Computed values

BaCu2GeS4 (space group P3121), (10-14) surface / DFT-r2SCAN (remark: on (10−14), next to Ba, Cu and S) / r2SCAN energy of H<sub>2</sub> fragments coadsorbed on neighboring sites 0.25 eV
BaPdGe (space group P213), (111) surface / DFT-r2SCAN (remark: on the first side of (111), next to Ge and Pd) / r2SCAN energy of H<sub>2</sub> fragments coadsorbed on neighboring sites -0.81 eV
Sc<sub>3</sub>NiGe<sub>2</sub>(101) surface (space group Pnma, #62) / DFT-r2SCAN (remark: on (101), next to Sc) / r2SCAN energy of H<sub>2</sub> fragments coadsorbed on neighboring sites -1.36 eV
Ti8C3N2 (space group C2/m), (221) surface / DFT-r2SCAN (remark: on (221), next to Ti) / r2SCAN energy of H<sub>2</sub> fragments coadsorbed on neighboring sites -2.04 eV
Co2FeSi (space group Fm-3m), (110) surface / DFT-r2SCAN (remark: on (110), next to Co and Fe) / r2SCAN energy of H<sub>2</sub> fragments coadsorbed on neighboring sites -1.50 eV
InZr3N2 (space group P63/mmc), (0001) surface / DFT-r2SCAN (remark: on the Zr side of (0001), next to Zr) / r2SCAN energy of H<sub>2</sub> fragments coadsorbed on neighboring sites -2.71 eV
Cu2CdSnTe4 (space group I-42m), (001) surface / DFT-r2SCAN (remark: on (001), next to Cu) / r2SCAN energy of H<sub>2</sub> fragments coadsorbed on neighboring sites 1.18 eV
InTa<sub>2</sub>S<sub>4</sub>(010) surface (space group Imm2, #44) / DFT-r2SCAN (remark: on (010), next to S) / r2SCAN energy of H<sub>2</sub> fragments coadsorbed on neighboring sites 2.38 eV
ordered Zr<sub>0.75</sub>Ti<sub>0.25</sub>O<sub>2</sub>(001) surface (space group I-42m, #121) / DFT-r2SCAN (remark: on the second side of (001), next to O, Ti and Zr) / r2SCAN energy of H<sub>2</sub> fragments coadsorbed on neighboring sites 0.28 eV
HfTaGe(210) surface (space group Pnma, #62) / DFT-r2SCAN (remark: on (210), next to Hf and Ta) / r2SCAN energy of H<sub>2</sub> fragments coadsorbed on neighboring sites -2.23 eV
Sc<sub>6</sub>FeSb<sub>2</sub>(10-10) surface (space group P-62m, #189) / DFT-r2SCAN (remark: on (10−10), next to Sc) / r2SCAN energy of H<sub>2</sub> fragments coadsorbed on neighboring sites -2.00 eV
CeNiC<sub>2</sub>(111) surface (space group Amm2, #38) / DFT-r2SCAN (remark: on the CeNi side of (111), next to Ce and Ni) / r2SCAN energy of H<sub>2</sub> fragments coadsorbed on neighboring sites -1.12 eV
Mg<sub>2</sub>Zr(001) surface (space group I4/mmm, #139) / DFT-r2SCAN (remark: on (001), next to Mg and Zr) / r2SCAN energy of H<sub>2</sub> fragments coadsorbed on neighboring sites -0.45 eV
CaCu<sub>9</sub>Si<sub>2</sub>(210) surface (space group I4<sub>1</sub>/amd, #141) / DFT-r2SCAN (remark: on (210), next to Ca and Cu) / r2SCAN energy of H<sub>2</sub> fragments coadsorbed on neighboring sites -0.87 eV
V<sub>2</sub>SiC(10-10) surface (space group P6<sub>3</sub>/mmc, #194) / DFT-r2SCAN (remark: on (10−10), next to V) / r2SCAN energy of H<sub>2</sub> fragments coadsorbed on neighboring sites 0.37 eV
cerium(III) vanadium(III) oxide(100) surface (space group Pnma, #62) / DFT-r2SCAN (remark: on (100), next to Ce, O and V) / r2SCAN energy of H<sub>2</sub> fragments coadsorbed on neighboring sites -0.46 eV